According to PBE+D3, AlGaNP (Pc) (remark: doubtful: it includes the strain energy of another functional's geometry) has a formation energy of -0.48 eV/atom.